Calculated properties

[rev-vdW-DF2//r²SCAN+rVV10] otherwise clean AlN(10-10), reaction GaCl2* → GaCl* + Cl* (decomposition of an adsorbed fragment; the group's Cl moves to a surface Al atom that is three or more bonds from its site, and its Ga atom bonds to a surface N atom that is two bonds from its site) at two bonded surface atoms (Al-H and N-GaCl2), 1.23 nm² cell (remark: not checked against measurements; the initial surface has a lower form; the surface rearranged as it relaxed): reaction energy = -0.59 eV
[r²SCAN+rVV10] O2 adsorbed on the hydroxylated (1-102) surface of α-Al2O3 carrying 4.1 terminal and 4.1 bridging OH per nm², non-dissociative adsorption, θ = 0.82 nm⁻²: Bader net charge on the adsorbed molecule or its fragments = -0.06 e, ΔE_vac on adsorption = -0.12 eV, absolute value of the Hirshfeld magnetic moment on the adsorbate = 1.91 μB
[r2SCAN] Cu (space group Fm-3m), Mn-Mn pair (Mn on Cu's site), 108-site supercell, 3.55 Å apart, on lattice sites 3.57 Å apart, sharing 4 host neighbours, parallel moments: Mn site moment, m(Mn) = 3.92 μB
[HSE06] monoclinic hafnium(IV) oxide (space group No. 14), Ba_Hf–Ta_Hf center, charge 0, spin 1/2, about C1 symmetry, nucleus: Hf with 7 O at 2.00 to 2.77 Å, 2.77 Å from the atom with the most spin (remark: this charge is never the stable one): site spin magnetisation (Voronoi-cell integration) = -0.010 electrons, local p-channel spin population (PAW-sphere projection) = -0.001 electrons, d-projected spin magnetization within the atom's PAW sphere = -0.009 electrons
[optB86b-vdW on r²SCAN geometries] Nb2N (niobium subnitride) (space group No. 162), gold diffusion by exchange with a vacancy, on the Nb sublattice, in a pair with one Nb vacancy (remark: not checked against measurements): vacancy–solute binding energy, positive for attraction = 0.59 eV
[r2SCAN] regular O atom near the interface of Si4O5N2 on Si(001), 0.2 Å into the Si from interface 1, total charge +1, reaction: H in a bond of the channel → H on the interface's O (remark: one path at one site in one model; an end point may not be fully relaxed; the reactants have a lower arrangement; not checked against measurements): reaction energy = -0.16 eV
[RPBE] Cl at the Σ9 (114)[1-10] symmetric tilt grain boundary in fcc Rh, 0.82 solute atoms per nm² (remark: the same calculation in r2SCAN missed its lab check): energy change on moving the solute from its most stable bulk Rh site to the most stable segregation site (negative if bound) = -0.87 eV
[rev-vdW-DF2 on r²SCAN+rVV10 geometries] non-crystalline InGaZnO4, reaction Zn-O + H2 → Zn-H + H-O of one molecule with one Zn-O bond, attack at Zn in 5-fold O coordination, breaking a typical 2.05 Å bond to O, which has 2 In and 2 Zn nearest neighbors and bond angles of 94°, 101° and 118° with that bond (remark: the same calculation in r2SCAN+rVV10 missed its lab check on reaction energies; a learned potential made the glass; other bonds change too; the search is unsure in glasses with a metal; reducing the cations instead may be far more favourable): product-state energy with the free molecule plus empty glass as the zero of energy (negative = more stable) = 1.23 eV
[CCSD(T)//ωB97X-D3(BJ)] gas-phase dissociation SiCl3(OSiMe3) → SiCl2(OSiMe3) + Cl (remark: not checked against measurements): D_0 = 4.84 eV
[harmonic transition-state theory on r²SCAN+rVV10//rev-vdW-DF2] surface HBr dissociation, HBr* → Br* + H*, on Mo–Si-terminated tetragonal MoSi2(110) (remark: the same calculation in rev-vdW-DF2 missed its lab check on barriers; the saddle is mainly another motion than the bond's breaking): log10(k_1/s⁻¹), forward step, T = 200 °C = 12.6, log10(k_1/s⁻¹), forward step, T = 300 °C = 12.7, log10(k_1/s⁻¹), forward step, T = 400 °C = 12.7, base-10 logarithm of the per-site reverse rate constant in s⁻¹ at 300 °C and unit coverages = 1.5, log10 γ at 300 °C, γ = reaction probability per gas-surface collision = 0.0
[RPBE//rev-vdW-DF2] Si2H6 adsorbed on Si-terminated IrSi(011) (axes b < a < c) precovered with 2.5 CH2CHCH2 per nm², 1.57 nm² cell (remark: the same calculation in rev-vdW-DF2 missed its lab check on clean surfaces; it may split as it lands): E_ads (negative if bound) = 0.26 eV
[r2SCAN] amorphous 1:4:1 indium-gallium-zinc oxide, In atom (with a share of the trapped electrons; neighbours O at 2.19, 2.22, 2.23, 2.37 and 2.49 Å; nearest metal Zn at 2.61 Å; 3.01 Å from the defect) at interstitial H (charge -1; as a hydroxyl; nearest metals Ga at 2.2 Å, Ga at 2.7 Å, Ga at 2.7 Å, Ga at 2.8 Å and In at 3.0 Å) (remark: a learned potential made the glass; metals trap two of the electrons, and in HSE06 such forms are almost never as stable as charge +1; includes a lasting rearrangement of the glass): gain ΔN_s in sphere-integrated s-state occupation, referenced to the same atom in the defect-free system = 0.14
[ωB97M-V//ωB97X-D3(BJ)] gas-phase dissociation SbH(NEtMe)2⁺ → SbH(NEtMe) + NEtMe⁺ (rearranged) (remark: not checked against measurements): ΔE_diss(0 K) = 0.19 eV
[LAK with a full core hole on r²SCAN geometries] a-InGaO (In:Ga = 2:1), O atom (neighbours Ga at 1.86 Å (which has 4 O), Ga at 1.88 Å (4 O), In at 2.08 Å (5 O); 1.87 Å from the defect) at an O vacancy (charge +2; the missing O was bonded to 3 In and 1 Ga; nearest metals Ga at 2.1 Å, In at 2.4 Å, In at 2.6 Å, Ga at 3.2 Å and In at 3.3 Å), broadened by 1 eV, energy scale aligned to the experimental peak of ZnO (remark: such values missed their lab check; a learned potential made the glass): photon energy at which the O K-edge absorption cross section first reaches 0.25 Mb = 532.38 eV, E_centroid (O K-edge XAS, 528–548 eV) = 538.74 eV, X-ray absorption peak energy E_p (O K edge, 1st of 2 peaks) = 534.7 eV, O K-edge NEXAFS peak energy (2nd peak out of 2) = 546.2 eV
[PBEsol on r²SCAN+rVV10 geometries] M-phase (P21/c) ZrO2 (001) film with 6 layers of metal ions and vacuum on both sides, 2×1 cell with bare faces: 1 Ge substituted for Zr, 54 Å² cell, dopant layer = outermost cation layer (remark: the same calculation in r2SCAN+rVV10 missed its lab check; the doped film is only metastable with the dopants in the middle): E_seg of Ge from mid-film, negative = favorable = -1.109 eV per Ge
[PBEsol on HSE06 geometries] baddeleyite (zirconium(IV) oxide), Nb_Zr–V_O center, charge 0, spin 1/2, on the O site with 4 Zr at a mean 2.21 Å, about C1 symmetry, nucleus: Zr with 7 O at 2.05 to 2.27 Å, 3.57 Å from the atom with the most spin (remark: hardly checked against measurements for such a metal; the isotropic part lacks core polarization): anisotropic component (A∥ − A_iso)/2 of the ⁹¹Zr hyperfine tensor = -0.35 MHz